Simulation summary

β-Si3N4(0001) with 6.0 NH2 and 6.0 NH per nm², reaction N-H* + YCp3 → N-Y(C5H5)2* + CpH (first ligand exchange), 1.50 nm² cell by HSE06-D3(BJ)//r2SCAN+rVV10 => calculated gap of the thin slab with its surface states (before the step) 4.14 eV, highest occupied level of the slab (before the step, relative to vacuum) -4.87 eV, lowest unoccupied level of the slab (before the step, relative to vacuum) -0.73 eV, calculated gap of the thin slab with its surface states (at the transition state) 3.41 eV, calculated gap of the thin slab with its surface states (after the step, with any gaseous product gone) 3.38 eV, highest occupied level of the slab (after the step, with any gaseous product gone, relative to vacuum) -4.89 eV
interstitial H near the interface of nitrided SiO2 on Si0.75Ge0.25(110) strained to Si, 9.5 Å into the Si0.75Ge0.25 from interface 1, bonded to 2 Si at charge +1, bonded to 1 Si at charge -1 by HISS (remark: one site in one model; shallow levels aren't counted) => stable charge with the Fermi level at the VBM of Si0.75Ge0.25 1 e, stable charge with the Fermi level at the CBM of Si0.75Ge0.25 -1 e
m-ZrO2, Au at the Zr position (Au_Zr), charge -2, spin 1/2, about C1 symmetry, nucleus: O with 3 Zr at 2.15 to 2.22 Å and 1 Au at 2.22 Å, 2.22 Å from the atom with the most spin by r2SCAN on HSE06 geometries => quadrupole coupling eQVzz/h of ¹⁷O -2.79 MHz, net spin on the atom (in its Voronoi cell) 0.127 electrons
diamond cubic Si (space group Fd-3m, #227), pair made of substitutional C and substitutional Pt (C_Si–Pt_Si), net spin 0 μB at charge 0 and 1 μB at charge -1 by DD-r2SCAN => transition level above valence band (0/-1) 0.91 eV, transition level below conduction band (0/-1) 0.23 eV
zincblende GaAs (space group F-43m, #216), pair made of C at the As position and a vacant As site (C_As–Va_As), charge +1, spin 1/2, about Cs symmetry, nucleus: Ga with 3 As at 2.41 Å, 4.27 Å from the atom with the most spin, mean of 2 alike by HSE06 (remark: this charge is never the stable one; the isotropic part lacks core polarization) => isotropic ⁶⁹Ga hyperfine coupling a 30.2 MHz, axial ⁶⁹Ga hyperfine coupling b (A∥ = a + 2b) 18.8 MHz
perovskite GdScO3, (111) film at -2% biaxial strain, space group P21/c by r2SCAN+rVV10 (remark: not checked against measurements) => effective coordination number of Sc 6, largest displacement of Sc from its ideal site 0.00 Å, largest displacement of O from its ideal site 0.74 Å
ordered In0.25Al0.75P (space group P-43m, #215), Nb at the In position (Nb_In), an ordered alloy by r2SCAN => Bader charge of the Nb atom (defect charge +2) 1.63 e, Bader charge of the Nb atom (defect charge +1) 1.51 e, Bader charge of the Nb atom (defect charge 0) 1.34 e
4H-SiC, pair made of Mg at the Si position and a Si antisite on the C site (Mg_Si–Si_C), on the quasi-cubic site of C and the quasi-cubic site of Si, net spin 0 μB at charge 0 and 1 μB at charge -1 by DD-r2SCAN (remark: such values missed their lab check) => relaxation energy (charge 0, from the geometry of charge -1) 0.34 eV, Huang Rhys factor (charge 0, from the geometry of charge -1) 7.1, effective phonon energy (charge 0, along the 0/-1 configuration coordinate) 40 meV, relaxation energy (charge -1, from the geometry of charge 0) 0.38 eV, Huang Rhys factor (charge -1, from the geometry of charge 0) 7.6, effective phonon energy (charge -1, along the 0/-1 configuration coordinate) 42 meV
Ge-Si bond breaking by HF2⁻(aq) in SiGe modeled as a GeH2F-SiH3 cluster, 3 further explicit waters, etchant at 1 mol/L, associative path by ωB97M-V/SMD//B3LYP-D4 (remark: this method missed its lab check; rough, as its top isn't a saddle; ωB97M-V's barriers for Ge and SiGe are far above those from measured etch rates) => gas-phase electronic part of the Gibbs energy barrier at 25 °C 46.5 kJ/mol, continuum solvation part of the Gibbs energy barrier at 25 °C 58.5 kJ/mol, zero-point part of the Gibbs energy barrier at 25 °C -1.4 kJ/mol, thermal enthalpy part of the Gibbs energy barrier at 25 °C 2.7 kJ/mol, entropic (-TΔS) part of the Gibbs energy barrier at 25 °C 43.9 kJ/mol
amorphous Ga-Zn oxide (Ga:Zn = 5:1), O atom (bonded to 2 Ga and 2 Zn; 2.69 Å from the defect) at an O vacancy holding one H (charge +1; as H on metal; the missing O was bonded to 3 Ga; nearest metals Ga at 1.9 Å, Ga at 2.0 Å, Ga at 2.3 Å, Ga at 3.4 Å and Ga at 3.4 Å) by r2SCAN (remark: such values missed their lab check; a learned potential made the glass) => quadrupole coupling C_Q of ¹⁷O -2.39 MHz, field-gradient asymmetry η 0.72
O-deficient orthorhombic Pca2_1 Hf0.5Zr0.5O2 with uncompensated vacancies on 3.12% of the O sites, (001) film at -2% biaxial strain, one quasi-random Hf16Zr16O62 cell, uniform polarization reversal through the tetragonal structure by r2SCAN (remark: the same calculation in r2SCAN+rVV10 missed its lab check; real films switch at far lower fields) => intrinsic coercive field from the path's steepest slope (forward) 15.4 MV/cm, intrinsic coercive field from the path's steepest slope (backward) 14.7 MV/cm
gas-phase dissociative ionization e⁻ + W(CO)5(SMe2) → W(CO)4(SMe2) + CO⁺ + 2 e⁻ by r2SCAN-D4//ωB97X-D3(BJ) (remark: not checked against measurements) => thermochemical threshold energy at 0 K 15.77 eV